gas-phase reaction Al(MeCp)(CH3)2 → AlH(CH3)2 + cyclo[C(CH2)CHCHCHCH] by rev-vdW-DF2//PBE0-D3(BJ) (remark: the same calculation in ωB97M-V missed its lab check) → reaction enthalpy at 298 K 176.3 kJ/mol
(101)-oriented alpha-cristobalite SiO2 with 4.9 Q3 Si-OH surface sites per nm², band of the Si-O stretch of O bonded to two Si (mixed with the O-Si stretch of SiH3 bonded to O; one mode per cell) at the reacting site after the step O-H* + SiH3(NiPr2) → O-SiH3* + HNiPr2, cell area 1.6 nm² by DFT-PBEsol (remark: the product may have lower forms) → mean length of the stretching bonds 1.613 Å
gas-phase dissociative electron attachment e⁻ + GeMe3(CF3) → GeMe2(CF3) + CH3⁻ by B2GP-PLYP-D3(BJ)//ωB97X-D3(BJ) (remark: not checked against measurements) → thermochemical threshold energy at 0 K 3.50 eV
AlN, Mg dopant on an Al site, charge 0, spin 1/2, about C3v symmetry, nucleus: Al with 4 N at 1.89 to 1.90 Å, 4.24 Å from the atom with the most spin, mean of 6 alike by DD-PBE0 on HSE06 geometries → quadrupole coupling eQVzz/h of ²⁷Al 1.39 MHz, net spin on the atom (in its Voronoi cell) 0.001 electrons
A-type La2O3, C dopant on a La site, charge state +1, at the O site coordinated by 4 La at 2.37–2.45 Å by DFT-r2SCAN → Bader charge of La (mean over 3 atoms 4.5 Å from the defect's centre) 2.10 e, Bader charge of O (mean over 3 atoms 4.7 Å from the defect's centre) -1.40 e, Bader charge of O (mean over 2 atoms 5.6 Å from the defect's centre) -1.44 e
amorphous InGaZnO4 of low density (4.75 g/cm³), O atom (bonded to 2 In and 1 Ga; 3.64 Å from the defect) at an O vacancy holding one H (charge +1; as H on metal; the missing O was bonded to 3 In; nearest metals In at 2.2 Å, In at 2.2 Å, In at 3.0 Å, Zn at 3.2 Å and In at 3.7 Å) by LAK on r2SCAN geometries (remark: such values missed their lab check; a learned potential made the glass; the sign means little, as η is near 1) → quadrupole coupling C_Q of ¹⁷O -3.53 MHz
ligand-exchange pathway from InCl3 + Si2H6 to InHCl2 + SiH3SiH2Cl in the gas phase by ωB97X-D3(BJ) → activation entropy at 298 K and 1 bar (from separated reactants, singlet path) -153.8 J/(mol K), zero-point contribution to the activation enthalpy (from separated reactants, singlet path) 2.8 kJ/mol
Si, Li in an interstitial position, in the q = +1 charge state by DFT-r2SCAN (remark: such values missed their lab check; one k-point can split like atoms by about 0.3 eV; the frozen core may make Si's shifts 10 to 20% too large) → initial-state Si 2p binding-energy shift from the perfect crystal (mean over 4 atoms 2.4 Å from the defect's centre) 0.52 eV, initial-state Si 2p binding-energy shift from the perfect crystal (mean over 6 atoms 2.7 Å from the defect's centre) 0.46 eV, initial-state Si 2p binding-energy shift from the perfect crystal (mean over 5 atoms 4.5 Å from the defect's centre) 0.26 eV
defect-pyrochlore SrGeO3, stress-free by DFT (LDA) (remark: not checked against measurements; the defect-pyrochlore cell's phonons weren't tested) → energy relative to the perovskite phase 1456.6 meV per formula unit
rutile cell of 8 TiO2 formula units with 2 Ti replaced with La and 1 O atom removed, lowest-energy configuration found, (001) film under +2% biaxial strain, space group P1 by HSE06 on r2SCAN+rVV10 geometries (remark: not checked against measurements; the rutile cell is partly reconstructed) → calculated band gap 4.27 eV
Ruddlesden–Popper (RP) compound Sr3Hf2O7, film orientation: (001), biaxial strain: -2%, space group: C2/c, axes: ideal Ruddlesden-Popper cell with a ≤ b by r2SCAN+rVV10 (remark: not checked against measurements) → lattice constant a 3.997 Å, lattice constant b 3.997 Å, lattice constant c 21.363 Å, volume per formula unit 170.64 Å³, mean bond angle at the anions that join octahedra 158.1 degrees, largest deviation of a cell angle from 90° 0.2 degrees
gas-phase ion-pair formation e⁻ + ZnCl2(thf) → ZnCl2⁻ + THF⁺ + e⁻, thf: tetrahydrofuran by PBE0-D3(BJ)//ωB97X-D3(BJ) (remark: not checked against measurements) → thermochemical threshold energy at 0 K 8.68 eV